When Ti4Hf2C3N (#5) is calculated with r²SCAN+SOC, the average volume per atom is 12.9 Å³ per atom. We ran HSE on Al2Ag6Ca3Sr (#160) and found that its enthalpy of formation is -0.26 eV/atom. We ran r²SCAN+SOC on Pb2Cu2ScCa (#164) (+1.5% equibiaxial strain in (0001), other strain components zero) and found that its density of electronic states g(E) within roughly 0.2 eV on either side of the Fermi level is 0.404 states/eV per atom and its average of the two in-plane principal stresses (tension taken as positive) is 2.446 GPa. We ran optB88-vdW on WTaNb4 (#10) (remark: doubtful: it includes the strain energy of another functional's geometry) and found that its E_mix (ref. Nb2W and Nb2Ta, both I4/mmm) is 6.471 meV per atom. We ran GGA-PBEsol on BiNaSeTe (#160) (remark: doubtful) and found that its mh* (harmonic average over directions) is 0.550 m0. We ran HSE on Ta5Ni2 (I4/mmm) and found that its density of electronic states g(E) within roughly 0.2 eV on either side of the Fermi level is 0.736 states/eV per atom. When ordered Ba0.5Ca0.5 (#65) is calculated with WC (remark: without LO-TO splitting), the highest phonon wavenumber at q = 0 (without LO–TO splitting) is 132 cm⁻¹. When TlAlPAs (R3m) is calculated with r²SCAN, the lattice parameter a is 4.141 Å, the lattice constant c is 40.59 Å, the crystallographic density Dx is 5.576 g/cm3 and the mean NN distance is 2.483 Å. When ordered CdS0.8Se0.2 (#8) is calculated with HSE, the average volume per atom is 26.1 Å³ per atom. When zinc-blende BeS (-0.75% (110) biaxial strain) is calculated with SevenNet-0+D3(BJ) (machine-learned potential), the average volume per atom is 13.9 Å³ per atom. When SnAuNi (#139) (uniaxially strained by +1.5% along [100]) is calculated with DFT-LDA, the average volume per atom is 16.7 Å³ per atom. We ran GGA-PBEsol on VHf3CN3 (#47) (keeping the Hf3TiCN3 lattice) and found that its spin polarization around the Fermi energy is 29.30 %. We ran r²SCAN on Ta2Pd (Fmmm) and found that its enthalpy of formation is -0.23 eV/atom. When LaIBr2 (Cmc21) (+2% uniaxial strain along [100], other dimensions held) is calculated with CHGNet 0.3.0+D3(BJ) (machine-learned potential) (remark: doubtful: it relaxed to a cell whose proportions differ from the given one's by over 8%), the ΔE vs. the undeformed cell is 1.276 meV per atom and the σ_uniaxial (tensile > 0) is 0.613 GPa. When In5GaAsPSb4 (Cm) is calculated with HSE, the average volume per atom is 31.1 Å³ per atom. When BiAl2SbO8 (#71) is calculated with vdW-DF-C09, the average volume per atom is 11.1 Å³ per atom.